DFT results

CrB-type VB, (130) slab by DFT (PBE) → work function 4.6 eV
SrAuIn (Pnma), (100) slab by r2SCAN+rVV10 → work function 2.6 eV
SrPdPb (Pnma), (010) slab by DFT (r2SCAN) → work function 3.3 eV
ScHf10N12 (C2/m), (110) slab by DFT (r2SCAN) → work function 2.8 eV
Ca2AcCu2Si2 (C2/m), (100) surface by DFT (r2SCAN) → work function 2.3 eV
CaAcNi4 (P6/mmm), (10-12) slab by DFT (r2SCAN) → work function 3.4 eV
LaCoSb2 (P4/nmm), (110) slab by r2SCAN+rVV10 → work function 3.7 eV
B19 WIr, (100) slab by DFT (PBE) → work function 5.0 eV
LiMgPdSn (F-43m), (110) surface by r2SCAN+rVV10 → work function 3.5 eV
CsIrGe (I4/mmm), (001) slab by DFT (r2SCAN) → work function 1.7 eV
LaAl2Ge2 (P-3m1), (11-20) surface by DFT (PBE) → work function 3.7 eV
Ca2Pd2Cd (Immm), (001) slab by DFT (r2SCAN) → work function 2.4 eV